Computed values

At the DD-PBE0 level, SiN (space group Pnnm) shows a calculated band gap of 2.92 eV. At the DFT-PBEsol level, Ge2Te3S (space group C2) shows a calculated band gap of 0.00 eV. At the DFT-PBEsol level, the (110) face of Pt3Au (space group P4/mmm) (film thickness 5.9 Å) shows a calculated band gap of 0.00 eV. According to hybrid DFT (HSE06), the (0001) face of TaCo2Ni (space group R-3m) (film thickness 18.5 Å) has a calculated band gap of 0.00 eV. According to HSEsol, an atomically thin sheet of WMoS3Se (space group C2/m) (2-layer) has a calculated band gap of 1.75 eV. According to hybrid DFT (HSE06), RbLi2Br2Cl (space group Imm2) has a calculated band gap of 5.78 eV. At the DFT (r2SCAN) level, the (111) surface of Rh3Ni (space group Pm-3m) (6.4 Å film) shows a calculated band gap of 0.00 eV. At the MS0 level, a sheet of CrSb3S8 (space group R-3m) (2 layers) shows a calculated band gap of 0.00 eV. According to hybrid DFT (HSE06), Sr5S4Se (space group C2/m) has a calculated band gap of 3.31 eV. According to optB86b-vdW, ScZrNi2 (space group Fm-3m) has a calculated band gap of 0.00 eV. According to hybrid DFT (HSE06), the (100) face of BeCd2SeTe2 (space group I-4m2) (film thickness 4.2 Å) has a calculated band gap of 2.49 eV. At the DFT (r2SCAN) level, an atomically thin sheet of GeSbTe3 (space group R3m) (1-layer slab) shows a calculated band gap of 0.00 eV. At the DFT (r2SCAN) level, Ba2Sr7 (space group P-3m1) shows a calculated band gap of 0.00 eV. At the vdW-DF2 level, a film, in (110) orientation, of AgIn5 (with a thickness of about 9 Å) shows a calculated band gap of 0.00 eV. According to DFT (LDA), the (10-10) face of SrPtIn (space group P-62m) (film thickness 6.6 Å) has a calculated band gap of 0.00 eV. According to hybrid DFT (HSE06), V4Rh4Co (space group I4/mmm) has a calculated band gap of 0.00 eV.